Computed values

According to DFT (PBEsol), CsK2RhO2 [I4/mmm, tetragonal] (+3% biaxial strain in the (001) plane) has a maximum spin magnetic moment on a single atom of 1.300 μ_B, a ΔE vs. the undeformed cell of 5.791 meV/atom and a mean in-plane stress (negative in compression) of 1.352 GPa.